Simulation summary

At the rev-vdW-DF2 level, an ultrathin sheet of SnGeSb4Te8 (C2/m, #12) (2 layers) shows a hole effective mass (harmonic mean over directions) of 0.443 m_0.
According to r²SCAN+D3(BJ), an ultrathin sheet of CdAt2 (R-3m, #166) (3 layers) has a hole effective mass (harmonic mean over directions) of 0.591 m_0.
According to DFT-PBEsol, Mg3ZnW4O16 (C2) has a hole effective mass (harmonic mean over directions) of 2.393 m_0 and an enthalpy of mixing ΔH_mix from the P2/c end members ZnWO4 and MgWO4 of -0.325 meV per atom.
At the AM05 level, FeOs3In12 (Amm2, #38) (remark: doubtful: the gap is so narrow that the bands may be inverted) shows a hole effective mass (harmonic mean over directions) of 0.557 m_0.
According to DFT-PBEsol, Cs2Rb2Ag3AuS2Se2 (P1) (remark: doubtful: it relaxed to a cell whose proportions differ from the given one's by over 8%) has a hole effective mass (harmonic mean over directions) of 0.521 m_0 and an enthalpy of mixing ΔH_mix from the Amm2 end members CsRbAg2SSe and CsRbAu2SSe of -4.037 meV per atom.
According to DFT-PBEsol, Ba2Ca2SbBiS (I4mm) (remark: doubtful) has a hole effective mass (harmonic mean over directions) of 0.188 m_0.
At the mTASK level, Te2As2Se (R-3m, #166) (remark: doubtful) shows a hole effective mass (harmonic mean over directions) of 0.248 m_0.
At the DFT-r2SCAN level, CuMnBiSe3 (P21/m, #11) (remark: not the ground state; doubtful: the gap is so narrow that the bands may be inverted) shows a hole effective mass (harmonic mean over directions) of 0.788 m_0.
According to DFT-PBEsol, FePSe (P21/c) (remark: doubtful: the gap is so narrow that the bands may be inverted) has a hole effective mass (harmonic mean over directions) of 0.934 m_0.
At the DFT (LDA) level, B4TeSe3S4 (P1, #1) shows a hole effective mass (harmonic mean over directions) of 0.519 m_0.
At the DFT-PBEsol level, BaScCuSe3 (P21/m, #11) shows a hole effective mass (harmonic mean over directions) of 0.569 m_0.
According to rVV10, an ultrathin sheet of Au2BrI (P42cm, #101) (4 layers) has a hole effective mass (harmonic mean over directions) of 0.429 m_0.